trigonal In2AlP3 (space group #156) by DFT-PBE => computed band gap 1.01 eV
triclinic Cu2ZnSnS3Se (space group #1), uniaxial [010] strain of +2.4% by DFT-r2SCAN => computed band gap 0.37 eV
monoclinic SnSi2O6 (space group #5) by DFT-PBEsol => computed band gap 3.33 eV
rhombohedral Y2ScAlN4 (space group #166) by revPBE => computed band gap 0.37 eV
tetragonal SrHfCu2Sb4 (space group #99), at p = 4 GPa by rSCAN => computed band gap 0.00 eV
orthorhombic Sr2BiTaO6 (space group #25), at p = 2 GPa by DFT-PBEsol => computed band gap 1.72 eV
Sb2SeTe2, nanosheet by WC => computed band gap 0.82 eV
trigonal RuCoNiSi6 (space group #156), at p = 3 GPa by BLYP => computed band gap 0.00 eV
orthorhombic In3GaTe3Se (space group #71), ε = +2.4% along [100], all other strain components zero by DFT (LDA) => computed band gap 0.00 eV
tetragonal TiO2 (titanium dioxide) (space group #137) by DFT-r2SCAN => computed band gap 2.94 eV [lab value: TiO2 (phase not stated): band gap = 3.2 eV (bulk)]
tetragonal Sr2HfSnO6 (space group #123), initially P4/mmm by DFT-r2SCAN => computed band gap 3.52 eV
monoclinic In2Al5PAs6 (space group #8), +3.6% [100]/[010] shear strain by DFT-PBE => computed band gap 0.96 eV